Computed values

one-shot HSE06 on r2SCAN+rVV10 orbitals and geometries gives a slab model of the tetragonal HfO2 (112) surface (P42/nmc, free-standing, 16 cation layers) (indexing cell: 3.6 × 3.6 × 5.2 Å, adsorbates: none, symmetry: constrained) (remark: not checked against measurements; keeps its phase only while its symmetry is held; the k-mesh can miss a band edge) a χ (bulk CBM, two-surface average) of 0.50 eV.

r²SCAN predicts that epsilon-titanium dihydride (geometry optimized at the r²SCAN level) has a Fermi velocity averaged over the Fermi surface of 3.32 ×10⁵ m/s.

transition-state theory on HSE06-D3(BJ)//r2SCAN+rVV10 predicts that MoCl5 adsorbed on a full inhibitor layer of 1,2-ethanedithiol (bound by ethanedithiol + NH2* → C2H5S2* + NH3; 3.4 per nm²) on a-Si3N4 slab terminated by NH2 (4.3 nm⁻²) and NH (4.3 nm⁻²) (1.16 nm² periodic slab model) (remark: not checked against measurements; one patch of a glass that a learned potential made; the reference layer relaxed to a lower form; the slab has a lower form; with estimated vibrations) has a k_B T² d ln k_des/dT for molecular desorption at 400 °C of 1.14 eV, a log10[k_des,mol (s⁻¹)] at 250 °C of 6.7, a log10[k_des,mol (s⁻¹)] at 400 °C of 9.2 and a log10[k_des,mol (s⁻¹)] at 550 °C of 10.7.

scalar-relativistic r2SCAN gives an isolated pair of neutral Co and Ni atoms (lowest electronic state found, spin-unrestricted) a net number of unpaired spins at a separation of 1.4 Å of 3, a net number of unpaired spins at a separation of 1.5 Å of 3, a net number of unpaired spins at a separation of 1.6 Å of 3, a net number of unpaired spins at a separation of 1.8 Å of 3 and a net number of unpaired spins at a separation of 2 Å of 3.

r²SCAN predicts that an O atom (bonded to 2 In and 2 Zn at 2.06 to 2.23 Å) in a-InGaZnO (In:Ga:Zn = 2:1:2) (sample 3, generated by quenching, no defect introduced) (remark: such values missed their lab check; a learned potential made the glass) has a ¹⁷O quadrupolar coupling constant C_Q of 2.68 MHz and an EFG asymmetry parameter η of 0.84.

r²SCAN gives W_Si in GeSi3 (P-4m2) (ordered alloy, Wyckoff position 1c coordinated by 4 Si atoms at 2.36 Å on average) (remark: the spin is unsure) a number of singly occupied orbitals in the 0 charge state of 2, a number of singly occupied orbitals in the -1 charge state of 1, a μ_W in the PAW sphere at defect charge state q = 0 of 1.49 μB and a μ_W in the PAW sphere at defect charge state q = -1 of 0.79 μB.

LAK on r2SCAN geometries gives an O atom (bonded to 1 In, 2 Ga and 1 Zn; 2.71 Å from the defect) at an O vacancy holding one H (charge -1; as H on metal; the missing O was bonded to 1 In, 1 Ga and 1 Zn; nearest metals In at 1.7 Å, Ga at 1.8 Å, Zn at 2.1 Å, Zn at 2.8 Å and Ga at 3.1 Å) in a-InGaZnO4 obtained at a quenching rate of 3 K ps⁻¹ (remark: such values missed their lab check; a learned potential made the glass; metals trap two of the electrons, and in HSE06 such forms are almost never as stable as charge +1) a ¹⁷O quadrupolar coupling constant C_Q of -4.53 MHz.

r2SCAN+rVV10 predicts that Au single atom on freestanding graphene with a one-hexagon pore whose 6 edge atoms are singly passivated by H (at the saddle point for penetration through the sheet) has a vertical distance from the sheet midplane of 0.00 Å, an atoms-in-molecules (AIM) charge on Au of -0.03 e, a site-projected moment of Au (Hirshfeld scheme) of 0.46 μB, a N↑ − N↓ of 1 μB, a closest Au–H distance of 2.03 Å and a distortion energy of the sheet of 0.63 eV.

rev-vdW-DF2 predicts that the reaction SiH3OC(CH3)(CHC(CH3)(O))* → acac* + SiH3* on Co/Si-terminated CoSi2(110) (acac: acetylacetonate) (remark: this method missed its lab check; it probably has a faster way to split) has an energy of the activated complex relative to the reactant in the gas phase of -0.94 eV.

r2SCAN+rVV10 predicts that wurtzite ZnO with Mg on 33.3% of the cation sites ((0001) film at 0% biaxial strain, one quasi-random Zn32Mg16O48 cell) has an average QTAIM atomic charge of Zn of 1.28 e, an average QTAIM atomic charge of Mg of 1.73 e and an average QTAIM atomic charge of O of -1.43 e.

r²SCAN gives Cu at the Σ9 (221)[1-10] symmetric tilt grain boundary in fcc Al (one solute atom per 0.96 nm²) (remark: only its sign was checked against measurements) a ΔW_sep per solute atom (Rice-Wang), solute at the most stable site of either fracture surface, negative for embrittlement of 0.23 eV and a change in ideal work of separation per area, solute in its most stable free-surface site on either side of 0.04 J/m².

r2SCAN+rVV10 predicts that free-standing wz-AlN(10-10) (bulk space group P6_3mc, thickness of 5 cation layers) (bare surfaces) (remark: not checked against measurements) has an average bond length in cation layer 1 from the surface (averaged over both surfaces) of 1.824 Å, an average bond length in cation layer 2 from the surface (averaged over both surfaces) of 1.877 Å and an average bond length in cation layer 3 from the surface (averaged over both surfaces) of 1.888 Å.

r2SCAN+rVV10 predicts that the reaction O-H* + MoCl5 → O-MoCl4* + HCl at a full inhibitor layer of ethanol (bound by EtOH + OH* → C2H5O* + H2O; 3.4 per nm²), less one molecule per cell, on amorphous SiO2 with 4.1×10¹⁴ OH/cm² (1.45 nm² periodic slab model) (remark: not checked against measurements; from a constrained structure, not a true saddle; one patch of a glass that a learned potential made; the slab has a lower form) has a transition-state level, with the zero of energy at the separated reactants of -0.36 eV, a surface reaction barrier starting from the adsorbed state of 0.72 eV and an E_TS(inhibited) − E_TS(uninhibited), each at its best site of 0.05 eV.

transition-state theory with Eckart tunneling on ωB97M-V//ωB97X-D3(BJ) predicts that the reaction of AlF3 with SiH4 to form Al(SiH3)F2 and HF in the gas phase (remark: not checked against measurements) has a log10(k_∞/cm³ molecule⁻¹ s⁻¹) at 100 °C of -35.1, a log10(k_∞/cm³ molecule⁻¹ s⁻¹) at 200 °C of -30.2, a log10(k_∞/cm³ molecule⁻¹ s⁻¹) at 300 °C of -27.0 and a log10(k_∞/cm³ molecule⁻¹ s⁻¹) at 400 °C of -24.7.

r²SCAN predicts that a Ga atom (bonded to 4 O; 3.49 Å from the defect) at an O vacancy holding two H (charge +2; as one H on metal and a hydroxyl; the missing O was bonded to 2 Ga and 1 Zn; nearest metals Ga at 1.8 Å, Ga at 1.9 Å, Zn at 2.1 Å, Ga at 2.5 Å and Ga at 3.7 Å) in a-InGaZnO (In:Ga:Zn = 2:1:1) (remark: such values missed their lab check; a learned potential made the glass) has a nuclear quadrupole coupling constant C_Q of ⁷¹Ga of -15.3 MHz and an EFG asymmetry parameter η of 0.76.

HSE06 ΔSCF on r2SCAN+rVV10 geometries gives a C atom (in C2H2F3O2; bonded to H, 2 O and C) of reacted CF3COOH (turned into C2H2F3O2 (with H from the slab, on Si)) on hydrogen-passivated Si0.5Ge0.5(100)-2×1 surface (one H on each dimer atom) (adsorbate coverage of 0.82 per nm²) (remark: not checked against measurements; one random arrangement of the alloy; other products may be lower) a BE(C 1s) − BE(C 1s, C bonded to 2 O and C in CF3COOH gas) of -3.33 eV.

HSE06 gives interstitial P in YAl3N4 (Cm) (an ordered alloy) (remark: the guest may have taken a host atom's site; this charge state isn't settled) a d_NN(P–N) at q = +5 of 1.62 Å.

RPBE gives wolfram (Im-3m) (tensile axis ∥ [110], all other σ_ij = 0) a true tensile stress σ at ε = 15% of 38.3 GPa, a true tensile stress σ at ε = 17.5% of 42.0 GPa and a true tensile stress σ at ε = 20% of 44.8 GPa.

PBEsol predicts that O diffusion along the Σ13 (431)[-111] symmetric tilt grain boundary in bcc Mo (remark: the same calculation in r2SCAN missed its lab check) has a segregation energy referenced to the solute's lowest-energy site in bulk Mo (negative values favor segregation) of -2.28 eV.

HISS predicts that a threefold-coordinated C atom with one dangling bond and three Si neighbours, near the interface between SiO2 and the polar (0001) and (000-1) faces of 4H-SiC (model no. 3) (C-face (000-1) 4H-SiC under study at interface 2 with SiO2, defect depth 0.9 Å in the 4H-SiC) (remark: one site in one model; the same calculation in HSE06 failed its lab check) has an effective correlation energy U for defect charge q = 0 of 2.35 eV.

r2SCAN+rVV10 gives one Ca atom on free-standing pristine monolayer 1H-WS2 (at the transition state for passing through) a distortion energy of the sheet of 8.73 eV.

PBEsol predicts that magnesium- and titanium-codoped wurtzite AlN, with 16.7% and 16.7% of cation sites occupied, respectively (zero stress, single Al32Mg8Ti8N48 SQS, monodomain state) (remark: not checked against measurements) has an elastic stiffness C11 of 309 GPa, an elastic stiffness C12 of 136 GPa, an elastic stiffness C13 of 119 GPa, an elastic stiffness C33 of 235 GPa and an elastic stiffness C44 of 93 GPa.

HSE06 gives W_i in 4H-carborundum (remark: a lower state may be missing; spin-orbit coupling matters here, and is left out; less sure for a partly filled d or f shell; a charge may not be stable; the host's gap may be too narrow; this method missed its lab check) a (4+/3+) level relative to the valence band maximum of 0.17 eV and a (4+/3+) level's depth below the conduction band minimum of 2.97 eV.

CCSD(T)//PBE0-D3(BJ) predicts that the gas-phase reaction Al(N(CH3)2)3 → Al(N(CH3)2) + CH3N(CH3)N(CH3)CH3 (remark: not checked against measurements) has a ΔH_298K of reaction of 355.4 kJ/mol.

LAK on r2SCAN geometries predicts that an O atom (bonded to 1 In and 4 Zn at 1.91 to 2.31 Å) in amorphous In-Zn oxide (In:Zn = 1:5) (defect-free, quenched sample 2) (remark: such values missed their lab check; a learned potential made the glass) has a ¹⁷O quadrupolar coupling constant C_Q of 2.44 MHz.

HSE06 gives V_In in cubic indium sesquioxide (charge 0, spin 1/2, on the In site with 6 O at a mean 2.19 Å, about C2 symmetry, nucleus: In with 6 O at 2.13 to 2.47 Å, 2.47 Å from the atom with the most spin, mean of 2 alike) (remark: the isotropic part lacks core polarization) a smallest-magnitude principal value of the ¹¹⁵In hyperfine tensor of -30.2 MHz, an intermediate-magnitude principal value of the ¹¹⁵In hyperfine tensor of -31.8 MHz and a principal ¹¹⁵In hyperfine coupling constant of largest magnitude of -32.3 MHz.

HSE06 predicts that Sc_C in carbon (Fd-3m) (ground-state structure at each charge state q) has a relaxation volume in charge state 0 of 12.8 Å³, a lower bound over defect orientations of the formation energy change per unit tensile biaxial strain in the (001) plane, defect charge 0 of -707 meV/%, a biaxial strain coefficient of the defect formation energy ((001) plane, tensile positive), highest value over all orientations, charge state 0 of -641 meV/%, a strain derivative of the defect formation energy for uniaxial stress along [110] (tensile strain positive), charge state 0, minimum over defect orientations of -486 meV/% and a strain derivative of the defect formation energy for uniaxial stress along [110] (tensile strain positive), charge state 0, maximum over defect orientations of -214 meV/%.

ωB97M-V//PBE0-D3(BJ) predicts that the gas-phase reaction SbF3 → SbF2 + F has a BDE_298 of 483.3 kJ/mol, a G(products) − G(reactants) at 298 K and 1 bar of 441 kJ/mol, a G(products) − G(reactants) at 500 K and 1 bar of 412 kJ/mol and a G(products) − G(reactants) at 700 K and 1 bar of 383 kJ/mol.

r2SCAN+rVV10//rev-vdW-DF2 gives the reaction NH2N* → NH2* + N* on N/Ti-terminated TiN(100) (remark: not checked against measurements) a ΔE_rxn (species adsorbed separately) of -0.41 eV.

optB88-vdW//rev-vdW-DF2 gives the surface reaction SiH2OCH(CH2N(CH3)2)(CH3)(ads) → dmap(ads) + SiH2(ads) on δ-Ni2Si(100) (Ni termination, b < a < c) (dmap: 1-dimethylamino-2-propoxide) (remark: not checked against measurements) a ΔE_rxn (species adsorbed separately) of 0.53 eV.

rev-vdW-DF2 gives Hf(NMe2)4 adsorbed on bare NiAl(110) (molecularly adsorbed at 1.08 per nm²) (remark: the same calculation in r2SCAN+rVV10 missed its lab check) an adsorption energy E_ads (negative = exothermic) of -2.16 eV.

r2SCAN+rVV10 predicts that tetragonal (P42/nmc) Hf0.5Zr0.5O2 with La on 6.25% of the cation sites, Al on 6.25% of the cation sites and compensating vacancies on 3.12% of the O sites (stress-free, one quasi-random Hf14Zr14La2Al2O62 cell) (remark: the tetragonal cell is distorted, and is tetragonal only on average) has a calculated density of 7.847 g/cc and an effective phonon frequency of the polar modes of 256 cm-1.